{"compound": "atomic O adsorbed on Ru(0001) precovered with 1.3 dmbd per nm²", "system": "1.59 nm² cell, dmbd: 2,3-dimethylbutadiene", "method": "RPBE//rev-vdW-DF2", "remark": "the same calculation in rev-vdW-DF2 missed its lab check on clean surfaces", "formation energy (against H2O(g) and H2(g)) [eV]": -0.25}